{"formula": "amorphous SiO2 with 4.1 OH per nm²", "case": "reaction O-H* + O-Sn(OMe)3* → (O)2Sn(OMe)2* + MeOH (later ligand exchange; following O-H* + Sn(OMe)4 → O-Sn(OMe)3* + MeOH; the grafted Sn is bonded to one O and one OH of the surface), 1.45 nm² cell", "xc": "r2SCAN+rVV10", "remark": "one patch of a glass that a learned potential made", "ΔZPE of the activation barrier [eV]": -0.09, "ΔZPE of the reaction to the separated products [eV]": -0.06}